formula, symmetry, system, method, result
enargite-type copper(I) tetrathiophosphate, -, "biaxial ε∥ = +1.6%, (001) plane", r²SCAN, longest S bond length in the first coordination shell 2.357 angstrom; strain along the (001) plane normal -0.863 %
Ba2YAg5S6, C2/m, -0.5% biaxial strain in the (010) plane, GGA-PBEsol, longest S bond length in the first coordination shell 3.237 angstrom; strain along the (010) plane normal 0.422 %
Bi2S2Te, "C2/m, #12", uniaxial [100] strain of +1.5%, r2SCAN+D3(BJ), longest S bond length in the first coordination shell 2.766 angstrom; mean lateral strain ε_lat -0.530 %
HfS3TeZr, "Cm, #8", "biaxial ε∥ = -1.5%, (100) plane", r2SCAN+D3(BJ), longest S bond length in the first coordination shell 2.568 angstrom; strain along the (100) plane normal 0.650 %